Ti2N [P-3m1], neutral Ti interstitial, 27-atom cell, N-rich / MACE-MPA-0 (machine-learned potential) / defect formation energy: 6.57 eV
PdTi5 [No. 65] / PET-OMat-S (machine-learned potential) / energy of formation: -0.19 eV/atom
α-PbO2 [Pbcn], Cr substituting for Pb, 1 in 8 / GGA-PBEsol / substitution energy: -2.86 eV
Zn2Hg3CdTe6 [No. 6], neutral vacant Zn site (VZn) (site 1 of 2), supercell size: 24 atoms, reference: pure elements / vdW-DF-cx (remark: doubtful: it includes the strain energy of another functional's geometry) / defect formation energy: 1.72 eV
GaPd2Pt3 [No. 12] / GGA-PBEsol / energy of formation: -0.27 eV/atom
Hf4BC3 [No. 221], neutral vacant Hf site (VHf) (next to 2 B and 4 C), 32-atom simulation cell / r²SCAN / density of states within about 0.4 eV of the Fermi level: 0.309 states/eV per atom
Na2AgSbCl6 [R3], Mn substituting for Ag, 1 in 4 / r²SCAN+rVV10 / net spin moment of the cell: 4 μB / largest spin moment on one atom: 4.423 μB
WNb2TiC2 [No. 6], neutral vacant C site (VC) (next to 2 Nb, 1 Ti and 3 W), 24-atom simulation cell / HSE / density of states within about 0.4 eV of the Fermi level: 0.419 states/eV per atom